trigonal WNb<sub>5</sub>C<sub>2</sub>N<sub>4</sub> [P3m1, no. 156]
functional: r²SCAN+SOC
density of electronic states g(E) within roughly 0.4 eV on either side of the Fermi level: 0.280 states/eV per atom

Heusler FeCo2Ge [Fm-3m], Pt substituting for Ge, 1 in 8
functional: TM
density of electronic states g(E) within roughly 0.4 eV on either side of the Fermi level: 0.502 states/eV per atom
degree of spin polarisation around E<sub>F</sub>: -19.10 %
net spin magnetization integrated over the cell: 44.02 μ_B
maximum site-projected spin moment: 2.888 μ_B